Calculated properties

We ran r2SCAN+rVV10 with HSE06 band edges on orthorhombic Sb<sub>2</sub>S<sub>3</sub>(100) with a cubic Pt(110) overlayer (remark: this method failed a lab check: a barrier's change between two metals on one substrate) and found that its electron barrier is 1.07 eV and its hole barrier is 0.719 eV. Experimentally, Pt on Sb2S3 has a Schottky barrier for electrons of 0.59 eV (n-type, chemically deposited polycrystalline film, measured at 1 MHz).
When a cubic CaSe(100)/cubic BaSe(100) stack is calculated with r2SCAN+rVV10, the work of separation is 0.373 J/m², the shortest distance across is 3.32 Å and the interface dipole is 0.207 eV.
When the triclinic HfZrO<sub>4</sub>(001) [baddeleyite (001)]/cubic Cu<sub>3</sub>NbS<sub>4</sub>(110) heterojunction is calculated with r2SCAN+rVV10 with HSE06 band edges, the valence offset (film less substrate) is -2.12 eV and the conduction offset (film less substrate) is 0.674 eV.
When the junction between In<sub>0.1875</sub>Ga<sub>0.8125</sub>As<sub>0.0625</sub>Sb<sub>0.9375</sub> and Al<sub>0.8125</sub>Ga<sub>0.1875</sub>As<sub>0.0625</sub>Sb<sub>0.9375</sub> on GaSb(001) is calculated with HSE06 + spin-orbit coupling, the electron barrier from the first layer into the second is 0.612 eV, the hole barrier from the first layer into the second is 0.440 eV, the calculated first layer's gap is 0.380 eV and the calculated second layer's gap is 1.43 eV.
When a cubic Pt(110)/cubic ZrRu(110) stack is calculated with r2SCAN+rVV10, the work of separation is 4.91 J/m², the shortest distance across is 2.56 Å and the contact potential is 1.13 eV.
When a hexagonal CdS(10-10)/hexagonal CdBr<sub>2</sub>(0001) [4H polytype] stack is calculated with r2SCAN+rVV10, the work of separation is 0.238 J/m², the shortest distance across is 3.31 Å and the interface dipole is 0.525 eV.
We ran r2SCAN+rVV10 with HSE06 band edges on 1L-MoTe<sub>2</sub> in contact with TiSe<sub>2</sub> (remark: this method failed a lab check: a barrier's change between two contacts, against spectra) and found that its electron barrier is 1.37 eV and its hole barrier is 0.0108 eV.
We ran a dielectric-dependent hybrid + spin-orbit coupling on AgTaO3/CaSnO3 on GdScO3(001) and found that its hole barrier from the first layer into the second is 1.30 eV, its calculated first layer's gap is 3.29 eV and its calculated second layer's gap is 4.93 eV.
We ran r2SCAN+rVV10 with HSE06 band edges on the cubic LaAlO<sub>3</sub>(110)/hexagonal WS<sub>2</sub>(0001) heterojunction and found that its valence offset (film less substrate) is -1.75 eV and its conduction offset (film less substrate) is 1.61 eV.
When amorphous BeO on GaN is calculated with DFT (r2SCAN) (remark: a learned potential made the glass), the insulator density is 2.38 g/cm³ and the insulator's optical permittivity is 2.65.
When Cu on In2AsP(110) is calculated with DFT (r2SCAN), the interface energy is 0.969 J/m².
When cubic AlSb(111)A with a hexagonal Ti(0001) overlayer, fit 2 is calculated with r2SCAN+rVV10 with HSE06 band edges (remark: this method failed a lab check: a barrier's change between two metals on one substrate), the electron barrier is 1.10 eV and the hole barrier is 0.455 eV. In experiments on Ti on AlSb, the Schottky barrier for holes is 0.53 eV (p-type).